Simulation summary

With HSE06, we obtain for WTe2 in P-6m2 a computed single-layer band gap of 1.49 eV.
With r2SCAN+rVV10, we obtain for BiTiAsO5 in P-1 a computed single-layer band gap of 3.21 eV, a computed monolayer direct band gap of 3.39 eV and a computed monolayer band gap with spin-orbit coupling of 3.13 eV.
Calculations on PbAt2 in R-3m with HSE06 yield a computed single-layer band gap of 2.66 eV.
Calculations on ZnScTe in R-3m with r2SCAN+rVV10 yield a computed single-layer band gap of 0.00 eV.
Calculations on CsC4O3SF9 in P21 with HSE06 yield a computed single-layer band gap of 7.58 eV.
With HSE06, we obtain for C22H24O16Sm2 in P-1 (remark: 4f levels left out) a computed single-layer band gap of 5.09 eV.
Calculations on FeGeF4 in C2/c with HSE06 yield a computed single-layer band gap of 3.91 eV.
With HSE06, we obtain for Hf2Se3S in Pmn21 a computed single-layer band gap of 1.36 eV.